Computed values

Compound & Symmetry & System & Method & Remark & Result \\
\hline
clean 2×1-reconstructed Si(001) surface & - & band of the rock of BH2 bonded to C and Si (mixed with the antisymmetric Si-C stretch of C bonded to B and three Si; one mode per cell) at the reacting site after the step BH3(g) → BH2* + H* (at the two atoms of one dimer (bare Si and bare C)), 2.4 nm² surface cell & rev-vdW-DF2 & not checked against measurements; the product may have lower forms & infrared intensity (per cell, field normal to the surface) 0.0 km/mol \\
bixbyite Y2O3 & - & Ni_Y defect, Y site surrounded by 6 O atoms averaging 2.28 Å away, m_tot(q = +1) = 0 μB, m_tot(q = 0) = 1 μB & DD-r2SCAN & - & mass-weighted displacement ΔQ between the charge states (+1/0) 2.51 amu^½ Å; largest displacement of an atom between the charge states (+1/0) 0.33 Å \\
bare (0001)-oriented Ru & - & band of the C-C stretch of CH bonded to two C and Co (mixed with the bend of CH bonded to two C and Co; the higher in wavenumber of 2 such; 2 modes per cell) at the reacting site after the step CoCp(CO)2 → Co(C5H5)(CO)* + CO*, 1.0 nm² surface cell & r2SCAN+rVV10 & such values missed their lab check in r2SCAN+rVV10; the product may have lower forms & harmonic wavenumber (intensity-weighted mean) 1370 cm-1; harmonic wavenumber with D in place of H 1338 cm-1 \\
hexagonal La2O3 & P-3m1, trigonal & Zr_La-V_La pair, most stable geometry for each charge state & HSE06 hybrid DFT & the supercell may bias an open shell's anisotropy; not checked against measurements & lowest principal value of the elastic dipole (positive if it expands the crystal) (charge -3, Fermi level at the valence band top) 1.9 eV; middle principal value of the elastic dipole (positive if it expands the crystal) (charge -3, Fermi level at the valence band top) 8.8 eV; highest principal value of the elastic dipole (positive if it expands the crystal) (charge -3, Fermi level at the valence band top) 9.8 eV \\
amorphous InGaZnO4 with 6.9 OH per nm² & - & band of the C-H stretch of CH bonded to two C and O (one mode per cell) at the reacting site before the step O-AlMe(OiPr)* + H2O → O-Al(OH)(OiPr)* + CH4 (earlier: AlMe2(OiPr) monomer binds at O-H and loses Me as CH4), 1.2 nm² cell & DFT (PBEsol) & such values missed their lab check in r2SCAN+rVV10; one small patch, and a learned potential made the glass & harmonic wavenumber 2923 cm-1 \\
rutile GeO2 & P42/mnm & Au on Ge's site, charge -1, spin 1, about D2h symmetry, nucleus: Ge with 6 O at 1.84 to 1.91 Å, 3.44 Å from the atom with the most spin, mean of 4 alike & HSE06 hybrid DFT & - & quadrupole coupling eQVzz/h of ⁷³Ge 11.1 MHz; field-gradient asymmetry η 0.84; net spin on the atom (in its Voronoi cell) 0.002 electrons; net d spin on the atom (in its PAW sphere) 0.001 electrons \\
beta-Ga2O3 & - & Mg_Ga-S_O pair, charge 0, spin 1/2, on the O site with 3 Ga at a mean 1.91 Å and the Ga site with 6 O at a mean 2.00 Å, about C1 symmetry, nucleus: Ga with 3 O at 1.81 to 1.83 Å and 1 S at 2.21 Å, 2.21 Å from the atom with the most spin & PBEsol on HSE06 geometries & this charge is never the stable one & quadrupole coupling eQVzz/h of ⁶⁹Ga 21.7 MHz; net spin on the atom (in its Voronoi cell) 0.003 electrons \\
diamond (111) slab with every top-layer C capped by a single H & - & band of the umbrella of CH3 bonded to N (mixed with the antisymmetric deformation of CH3 bonded to N; 6 modes per cell) at the reacting site after the step C-H* + Hf(NMe2)4 → C-Hf(NMe2)3* + HNMe2, 0.9 nm² surface cell & rev-vdW-DF2 & the product may have lower forms & harmonic wavenumber (intensity-weighted mean) 1400 cm-1 \\
non-crystalline In-Ga oxide of metal composition In:Ga = 1:2 & - & In atom (bonded to 5 O and 1 H; to 5 O without the defect; 1.96 Å from the defect) at interstitial H (charge -1; as H on metal; nearest metals Ga at 1.8 Å, In at 2.0 Å, In at 2.1 Å, Ga at 3.0 Å and Ga at 3.6 Å) & r2SCAN meta-GGA & such values missed their lab check, which had only other elements; a learned potential made the glass; usually not the lowest form at this charge; the sign means little, as η is near 1 & quadrupole coupling C_Q of ¹¹⁵In 218 MHz; field-gradient asymmetry η 0.93 \\
hydroxylated m-ZrO2(001) with 7.5 bridging OH/nm² & - & band of the antisymmetric C-H stretch of CH3 bonded to Si (6 modes per cell) at the reacting site after the step O-H* + SiMe3(NMe2) → O-SiMe3* + HNMe2, 1.1 nm² surface cell & rev-vdW-DF2 & not checked against measurements; the product may have lower forms & infrared intensity (per cell, field normal to the surface) 21 km/mol \\
amorphous phase of In-Ga-Zn-O with 3:2:1 cation stoichiometry & - & O atom (neighbours Ga at 1.81 Å (which has 4 O), In at 2.07 Å (5 O), In at 2.13 Å (6 O); 3.73 Å from the defect) at an O vacancy (charge 0; the missing O was bonded to 2 In, 1 Ga and 1 Zn; nearest metals Ga at 1.5 Å, In at 2.1 Å, In at 2.6 Å, Zn at 2.9 Å and Zn at 3.0 Å) & LAK on r2SCAN geometries & such values missed their lab check; a learned potential made the glass & quadrupole coupling C_Q of ¹⁷O 4.96 MHz; field-gradient asymmetry η 0.41 \\
thermal ALD of Pt on Pt(111) from Pt(CH3)3Cp, then N2H4 & - & doses: 10 Pa for 2 s then 100 Pa for 10 s, with 5 s purges & a mean-field microkinetic model on rev-vdW-DF2 (worse than guessing on published processes) & this model missed its lab check; the precursor already loosens a ligand as it lands; the model has no sink for the precursor's carbon, so any that stays limits growth; no growth of Pt, with solid C favoured; that may be false, as this functional puts deposition too far uphill; a gap in growth may be false, as a full layer can jam in the model & net Pt growth per cycle (200 °C) 0.00 atoms/nm²; net Pt growth per cycle (300 °C) 0.00 atoms/nm² \\
bare (-111) surface of monoclinic HfO2 & - & ligand transfer O* + BBr3 → O-BBr2* + Br*, which hands Br to a top Hf atom (originally bonded to 6 O), 1.31 nm² supercell & RPBE//r2SCAN+rVV10 & not checked against measurements; a higher saddle may lie on the way; the saddle covers only a later part of the step & transition-state energy (relative to the separated reactants) -1.23 eV \\
TiN & Fm-3m, cubic & freestanding (100) thin film (t = 1.06 nm), thickness: 5 atomic layers, top-side adsorbate: ordered H at 5.6 atoms/nm², temperature: 300 K, transport direction: [001] & RPBE on rescaled r2SCAN geometries & not checked against measurements & ballistic conductance per width (Fermi level shifted by -0.2 eV) 12.3 G₀/nm; ballistic conductance per width (Fermi level shifted by -0.1 eV) 12.8 G₀/nm; ballistic conductance per width (Fermi level shifted by +0.1 eV) 14.7 G₀/nm; ballistic conductance per width (Fermi level shifted by +0.2 eV) 15.2 G₀/nm \\
sapphire (Al2O3) & - & Pt_Al defect, charge +2, spin 1/2, about C1 symmetry, nucleus: O with 3 Al at 1.92 to 2.11 Å and 1 Pt at 1.95 Å, 1.95 Å from the atom with the most spin & HSE06 hybrid DFT & - & principal ¹⁷O hyperfine value (smallest in size) 4.61 MHz; principal ¹⁷O hyperfine value (middle in size) 7.77 MHz; principal ¹⁷O hyperfine value (largest in size) -19.8 MHz; core-polarization part of the isotropic ¹⁷O hyperfine coupling 5.32 MHz \\
the transition state of the gas-phase ligand exchange SiCl(CH3)3 + GeH4 → SiHCl(CH3)2 + GeH3CH3 & - & singlet path & ωB97X-D3(BJ) & - & magnitude of the imaginary frequency 419 cm-1; Si-Ge distance (additional bond between the two reactants) 2.71 Å; Si-Ge Mayer bond order (additional bond between the two reactants) 0.29; total Hirshfeld charge on the first reactant's atoms -0.06 e \\
the aqueous cleavage of the Ga-O bond of Ga(OH)2(H2O)-OSn(OH)3 (a cluster model of an oxide of In, Ga, Zn or Sn, such as IGZO or ITO) by oxalic acid & - & 3 further explicit waters, etchant at 1 mol/L, a path on which the metal first binds the new group & r2SCAN-D4/SMD//B3LYP-D4 & this method missed its lab check; the metal has fewer neighbors than in many solids, so may react far more easily than its film; the metal may hold too few waters; ωB97M-V's barriers on metals are below measured ones; forms with a further bridge, which can be much lower, were left out & Gibbs energy barrier at 25 °C (largest rise from the reactants or any minimum reached first) 49.5 kJ/mol; log10 of the Eyring rate per bond in s⁻¹ (25 °C, 1 mol/L of etchant) 4.1 \\
Sr-site-substituted SrTiO3 in the perovskite structure (4 Pb per 8 f.u.) & - & one special quasirandom structure, stress-free, space group P42mc & HSE06 on r2SCAN+rVV10 geometries & not checked against measurements & calculated band gap 3.10 eV \\
cubic BAs & - & H_i defect, spin state with total moment 1 μB for defect charge 0 and 0 μB for defect charge -1, metastable form of the defect at charge 0 & DD-r2SCAN & such values missed their lab check & relaxation energy (charge 0, from the geometry of charge -1) 0.22 eV; Huang Rhys factor (charge 0, from the geometry of charge -1) 7.9; effective phonon energy (charge 0, along the 0/-1 configuration coordinate) 28 meV; relaxation energy (charge -1, from the geometry of charge 0) 0.46 eV; Huang Rhys factor (charge -1, from the geometry of charge 0) 13; effective phonon energy (charge -1, along the 0/-1 configuration coordinate) 35 meV \\
B on Ta's site in amorphous Ni50Ta50 & - & mean over sites & r2SCAN meta-GGA & not checked against measurements; a learned potential made the glass; some hops differ from the host atom's; only 1 site gave a value; sites were chosen for an easy hop of the host's atom & binding energy to a neighbouring Ta vacancy (positive if they attract) -0.27 eV \\
cubic In2O3 & - & Pd_In defect, In site surrounded by 6 O atoms averaging 2.18 Å away, m_tot(q = +1) = 0 μB, m_tot(q = 0) = 1 μB & r2SCAN meta-GGA & one charge would lose its carrier to a band; this method missed its lab check & transition level above valence band (+1/0) 1.76 eV; transition level below conduction band (+1/0) -0.09 eV \\
TaTiN2 & I41/amd, tetragonal & Mn_i defect, chemically ordered alloy & optB86b-vdW on r2SCAN geometries & not checked against measurements & solution energy (against bulk Mn) 5.65 eV \\
non-crystalline In-Ga oxide of metal composition In:Ga = 1:5 & - & O atom (bonded to 3 Ga; to 2 Ga without the defect; 2.30 Å from the defect) at an O vacancy holding one H (charge -1; as H on metal; the missing O was bonded to 3 Ga; nearest metals Ga at 1.6 Å, Ga at 1.8 Å, Ga at 2.5 Å, Ga at 3.4 Å and Ga at 3.6 Å) & HSE06 on r2SCAN geometries & such values missed their lab check; a learned potential made the glass; metals trap two of the electrons, and in HSE06 such forms are almost never as stable as charge +1 & quadrupole coupling C_Q of ¹⁷O 5.54 MHz \\
zircon-type ZrSiO4 & - & F_O-H_i pair, charge -1, spin 1/2, about C1 symmetry, nucleus: O with 1 Si at 1.61 Å and 2 Zr at 2.19 Å, 2.19 Å from the atom with the most spin, the lower in isotropic coupling's size of 2 such & PBEsol on HSE06 geometries & - & isotropic ¹⁷O hyperfine coupling a 2.22 MHz; axial ¹⁷O hyperfine coupling b (A∥ = a + 2b) -1.04 MHz; net spin on the atom (in its Voronoi cell) 0.026 electrons \\
α-cristobalite SiO2(101) at a single-silanol coverage of 4.9 groups/nm² & - & etch step (*O)SiF3 + HCl(g) + NH3(g) → *OH + NH3(g) + SiClF3(g) (HCl breaking the last Si-O back bond, with NH3 as the proton's relay; once the site has reacted with 2 HF), cell area 1.63 nm² & r2SCAN+rVV10 & a proton is already shared or passed in the adsorbed state & zero-point correction to the co-adsorption energy of both molecules before reaction 0.30 eV \\
β-Ga2O3 (C2/m) with Ta on 2.5% of the Ga sites (9.5×10²⁰ cm⁻³) & - & periodic array of neutral dopants, site beside 6 O, at the undoped r2SCAN lattice, site symmetry m, no spin-orbit coupling & r2SCAN meta-GGA & not checked against measurements & dopant scattering potential for electrons (rms matrix element times cell volume, between states 0.67 Å⁻¹ apart and 1.19 eV from the band edge) 14 eV Å³ \\
the second transition state in the aqueous cleavage of the Ge-O bond of Ge(OH)3-OSiH3 (a cluster model of SiGe's oxide) by F⁻ & - & 1 further explicit water, etchant at 1 mol/L, associative path; at this point: Ge-O breaks & B3LYP-D4/C-PCM & - & Ge-O distance (bond to the leaving group) 2.747 Å; magnitude of the imaginary frequency 77 cm-1 \\
initially clean Al(110) surface with Cl at a coverage of 4.4 × 10¹⁴ cm⁻² & - & recoil ejection of AlCl from the surface, kick along the outward normal to the group fragment of 1 Al and 1 Cl as a whole with ligands that it shared with its neighbours, which has 7 Al-Al, 1 Al-Cl and 1 Cl-Al bonds to the surface and whose Al lies 2.12 Å below the highest atom, 0.90 nm² cell at 0 K & r2SCAN molecular dynamics & not checked against measurements & outward kinetic energy left to the fragment of 1 Al and 1 Cl once it has escaped (estimated after a recoil of 3.208 eV) 0.04 eV; outward kinetic energy left to the fragment of 1 Al and 1 Cl once it has escaped (estimated after a recoil of 3.463 eV) 0.31 eV; outward kinetic energy left to the fragment of 1 Al and 1 Cl once it has escaped (estimated after a recoil of 4.321 eV) 1.12 eV \\
W2C & P-31m, trigonal & Ge_W defect & r2SCAN meta-GGA & - & Bader charge of Ge 0.52 e; magnetic moment of Ge 0 μB; relaxation volume 1.0 Å³; shortest Ge-C distance 2.15 Å; shortest Ge-W distance 2.58 Å \\
AlRh & Pm-3m, cubic & substitutional Ni on the Al sublattice at an anti-phase boundary on (110), 1/2[1-11] translation, with the structure then moved off ideal parallel to the fault plane & RPBE on r2SCAN geometries & not checked against measurements; this method finds another magnetic state & segregation energy (on the site nearest the fault plane, negative if bound) 0.417 eV; segregation energy (on the lowest site near the fault, negative if bound) 0.281 eV \\
initially bare GaN(10-10), after replacing 6.1 N per nm² by 3 F each & - & reaction N(surface) + 3/2 F2(g) → 3 F(surface) + 1/2 N2(g), 0.99 nm² cell & rev-vdW-DF2//r2SCAN+rVV10 & not checked against measurements; a rebuilt layer, which a real surface needn't reach & mean reaction energy (from zero up to this coverage) -10.11 eV \\
amorphous In-Ga-Zn oxide (In:Ga:Zn = 5:1:3) & - & O atom (bonded to 1 In and 3 Zn; 2.81 Å from the defect) at an O vacancy holding one H (charge -1; as H on metal; the missing O was bonded to 3 In and 1 Zn; nearest metals In at 2.0 Å, In at 2.0 Å, Zn at 2.3 Å, In at 2.5 Å and In at 3.7 Å) & LAK on r2SCAN geometries & such values missed their lab check; a learned potential made the glass; it may ionize in a larger cell; metals trap two of the electrons, and in HSE06 such forms are almost never as stable as charge +1 & quadrupole coupling C_Q of ¹⁷O 2.53 MHz \\